PBE0@PBE run on W2MoS3Se3 (Cm), sheet, 2 layers finished: theoretical E_gap = 2.39 eV